Within RPBE//rev-vdW-DF2, adsorbed CH$_{3}$O on Ru(10$\bar{1}$5) bearing 0.6 preadsorbed 4-isopropyltoluene (p-cymene) molecules per nm² (1.69 nm² cell, cymene: p-cymene) (remark: the same calculation in rev-vdW-DF2 missed its lab check on clean surfaces; the search may have missed a lower arrangement of the layer) is found to have a reaction energy to form it from the gases CH$_{4}$, H$_{2}$O and H$_{2}$ of 0.71 eV.